| Compound | Space group | Functional | Result |
|---|---|---|---|
| CuAuSn2Se4 | Fmm2 | r2SCAN+rVV10 | Sn 5p electron count per atom (filled states) 1.9; Se 4p electron count per atom (filled states) 4.5; selenium 4p band centre (filled states only, Fermi level at zero) -3.32 eV |
| Y2ZnSi | P2_1/m | r2SCAN | Y 4d electron count per atom (filled states) 2.2; yttrium 4d band centre (filled states only, Fermi level at zero) -1.59 eV; Zn 3d electron count per atom (filled states) 9.9; zinc 3d band centre (filled states only, Fermi level at zero) -7.12 eV; Si 3p electron count per atom (filled states) 3.5; silicon 3p band centre (filled states only, Fermi level at zero) -2.20 eV |
| La2Pd3AuSi4 | P-4m2 | r2SCAN | Au 5d electron count per atom (filled states) 9.5; gold 5d band centre (filled states only, Fermi level at zero) -5.43 eV; Si 3p electron count per atom (filled states) 2.9; silicon 3p band centre (filled states only, Fermi level at zero) -3.31 eV |
| zinc orthotitanate (Zn2TiO4) | Imma | r2SCAN | Zn 3d electron count per atom (filled states) 9.9; normalized first moment of the occupied Zn 3d projected density of states about the VBM -4.75 eV; Ti 3d electron count per atom (filled states) 1.9; normalized first moment of the occupied Ti 3d projected density of states about the VBM -4.02 eV; O 2p electron count per atom (filled states) 5.1; normalized first moment of the occupied O 2p projected density of states about the VBM -3.25 eV |